First-principles data

We ran BEEF-vdW on rhombohedral TiCo3 [R-3m, #166] and found that its density of states within about 0.4 eV of the Fermi level is 1.236 states/eV per atom, its spin polarisation near the Fermi level is -61.70 % and its largest spin moment on one atom is 1.185 μB.
When C replacing B (C(B)) in tetragonal Sc2VIr5B2 [P4/mbm, #127] (1 out of 8) is calculated with r2SCAN, the density of states within about 0.4 eV of the Fermi level is 0.375 states/eV per atom, the spin polarisation near the Fermi level is 40.55 % and the largest spin moment on one atom is 1.308 μB.
We ran r2SCAN+SOC on a neutral Ru-on-Zn antisite defect (RuZn) (site 4 of 4) in tetragonal Ru2CuZn9 [P4/mmm, #123] (48-atom supercell) and found that its density of states within about 0.4 eV of the Fermi level is 0.434 states/eV per atom.
When hexagonal Fe6AlGe [P-6m2, #187] is calculated with r2SCAN+rVV10, the density of states within about 0.4 eV of the Fermi level is 0.572 states/eV per atom, the spin polarisation near the Fermi level is -36.02 % and the largest spin moment on one atom is 2.643 μB.
When a neutral Ir-on-Zn antisite defect (IrZn) in cubic Ir2ZnGa [Fm-3m, #225] (32-atom supercell) is calculated with HSE06, the density of states within about 0.4 eV of the Fermi level is 0.207 states/eV per atom.
When orthorhombic TiTa2Mo [Immm, #71] is calculated with HSE06, the density of states within about 0.4 eV of the Fermi level is 0.890 states/eV per atom.
When a neutral Ga-site vacancy (VGa) (site 1 of 3) in tetragonal Ba2ZnIn3Ga4 [P-4m2, #115] (30-atom supercell) is calculated with r2SCAN, the density of states within about 0.4 eV of the Fermi level is 0.339 states/eV per atom.
When orthorhombic Ti3Ru4Al [Pmmm, #47] is calculated with r2SCAN, the density of states within about 0.4 eV of the Fermi level is 0.384 states/eV per atom.
We ran r2SCAN on Sc replacing Zr (ScZr) in tetragonal ZrNbCu2Si4 [P4mm, #99] (1 out of 4) and found that its density of states within about 0.4 eV of the Fermi level is 0.241 states/eV per atom.
When hexagonal Y6NiIn2 [P-62m, #189] is calculated with r2SCAN, the density of states within about 0.4 eV of the Fermi level is 1.214 states/eV per atom.
We ran BLYP on a neutral W-site vacancy (VW) (site 2 of 2) in trigonal W2Mo3AlN6 [P3m1, #156] (48-atom supercell) and found that its density of states within about 0.4 eV of the Fermi level is 0.524 states/eV per atom.
When orthorhombic VIrRh4 [Cmmm, #65] is calculated with optPBE-vdW, the density of states within about 0.4 eV of the Fermi level is 0.921 states/eV per atom.
We ran rev-vdW-DF2 on orthorhombic VWB4 [Pmmm, #47] and found that its density of states within about 0.4 eV of the Fermi level is 0.481 states/eV per atom.
We ran PBEsol on a neutral Cu-site vacancy (VCu) (site 2 of 3) in monoclinic ZrCu9Zn2 [C2/m, #12] (36-atom supercell) and found that its density of states within about 0.4 eV of the Fermi level is 0.501 states/eV per atom.
When Sn substituting for Ti in TiAu2 [I4/mmm] (20% Sn) is calculated with HSE06, the density of states within about 0.4 eV of the Fermi level is 0.237 states/eV per atom, the spin polarisation near the Fermi level is 5.00 %, the net spin moment of the cell is 3.982 μB and the largest spin moment on one atom is 0.922 μB.
We ran TM on Pt replacing Pd (PtPd) in orthorhombic Ba4PdAg3 [Pmm2, #25] (1 out of 4) and found that its density of states within about 0.4 eV of the Fermi level is 0.714 states/eV per atom.
When Cr replacing Fe (CrFe) (site 1 of 4) in rhombohedral ScTi3Fe8 [R3m, #160] (1 out of 24) is calculated with MS-B86bl (remark: doubtful), the density of states within about 0.4 eV of the Fermi level is 0.761 states/eV per atom, the spin polarisation near the Fermi level is -10.86 %, the net spin moment of the cell is 34.81 μB and the largest spin moment on one atom is 2.282 μB.
We ran r2SCAN on a neutral Nb-on-Si antisite defect (NbSi) in trigonal NbWSiC3 [P3m1, #156] (24-atom supercell) (remark: doubtful: the average over energy may be far from the value at the Fermi level itself, and can even change the other way) and found that its density of states within about 0.4 eV of the Fermi level is 0.383 states/eV per atom.
When Ca replacing Mg (CaMg) (site 1 of 5) in tetragonal Mg12PdIn3 [P4/mmm, #123] (doped with 4.17% calcium) is calculated with LDA, the density of states within about 0.4 eV of the Fermi level is 0.432 states/eV per atom.
When Cd replacing Cu (CdCu) in tetragonal Sr2IrCuO6 [I4/m, #87] (1 out of 5) is calculated with PBEsol (remark: not the ground state), the density of states within about 0.4 eV of the Fermi level is 0.493 states/eV per atom, the spin polarisation near the Fermi level is 16.20 %, the net spin moment of the cell is 15.78 μB and the largest spin moment on one atom is 1.056 μB.
We ran HSE12s on a neutral Pd vacancy in RhPd2Cu5 [I4/mmm] (32-atom cell) and found that its density of states within about 0.4 eV of the Fermi level is 0.370 states/eV per atom.
When monoclinic Ti2CoCu3Al2 [Pm, #6] is calculated with r2SCAN, the density of states within about 0.4 eV of the Fermi level is 0.642 states/eV per atom.
When Y replacing Ca (YCa) in tetragonal CaSc2Pt3 [P4/mmm, #123] (1 out of 4) is calculated with r2SCAN, the density of states within about 0.4 eV of the Fermi level is 0.495 states/eV per atom.
When Cr replacing Ge (Cr(Ge)) in A15 V3Ge [Pm-3n, #223] (doped with 12.5% chromium) is calculated with r2SCAN, the density of states within about 0.4 eV of the Fermi level is 1.099 states/eV per atom.